- TiTaSiGe in #47: GGA-PBE a-axis length 3.611 Å, lattice constant b 4.665 Å, c 7.574 Å, density ρ 8.578 g/cc, mean nearest-neighbor separation 2.602 Å, distance from silicon to the closest atom in its first coordination shell 2.589 Å
- Co$_{2}$ZnO$_{3}$ in #12, ferromagnetic: GGA-PBE largest local spin magnetic moment μ$_{spin}$ 2.566 Bohr magnetons, DOS within ~0.4 eV of E$_{F}$ 0.637 states/eV per atom, spin polarisation of the electronic states near the Fermi level -87.67 %
- K$_{4}$AlTaCl$_{12}$ in #166, under biaxial strain of +2.4% in the (10-10) plane: HSE06@PBE calculated minimum direct energy gap 2.907 eV
- CdHgSTe in #25, under biaxial strain of -1% in the (001) plane: Stillinger-Weber (force field) cell volume per atom 28.8 Å3/atom
- rosiaite (PbSb$_{2}$O$_{6}$), under biaxial strain of +0.8% in the (10-10) plane: rev-vdW-DF2 electron effective mass 0.39 mₑ
- CsNaSnF$_{6}$ in #156: GGA-PBEsol electron effective mass 0.64 mₑ
- ordered W$_{0.5}$Mo$_{0.5}$O$_{3}$ in #11, under biaxial strain of +3% in the (001) plane: PET-MAD-S 1.6 (machine-learned potential) cell volume per atom 14.6 Å3/atom
- HfTiZr$_{2}$O$_{8}$ in #111, +1.5% axial strain in the [001] direction: GGA-PBE (remark: doubtful) electron effective mass 2.34 mₑ